We ran optB88-vdW//rev-vdW-DF2 on the reaction 3 AlH3(N(CH3)3)(g) + 2 MoOF4(g) → Mo(s) + MoO2F2(g) + 3 AlHF2(g) + 3 N(CH3)3(g) + 3 H2(g) (remark: this method missed its lab check, putting depositions too far uphill) and found that its reaction energy (electronic) is -4.28 eV, its free energy change of the reaction at 200 °C, 1 bar of each gas is -7.92 eV, its free energy change of the reaction at 300 °C, 1 bar of each gas is -8.61 eV and its free energy change of the reaction at 400 °C, 1 bar of each gas is -9.31 eV.
We ran RPBE//rev-vdW-DF2 on the reaction Ru(dmbd)(CO)3(g) + 2 CH3CH(CH3)OH(g) → Ru(s) + 2 CH3C(CH3)O(g) + 2 CH3CCH(g) + 3 HCHO(g) (dmbd: 2,3-dimethylbutadiene) (remark: this method missed its lab check, putting depositions too far uphill) and found that its reaction energy (electronic) is 6.03 eV, its free energy change of the reaction at 200 °C, 1 bar of each gas is 2.27 eV, its free energy change of the reaction at 300 °C, 1 bar of each gas is 1.60 eV and its free energy change of the reaction at 400 °C, 1 bar of each gas is 0.93 eV.